First-principles data

compound; system; method; theoretical VBM–CBM gap [eV]
antifluorite lithium selenide; (111) slab, 13.7 Å thick; DFT-PBEsol; 3.10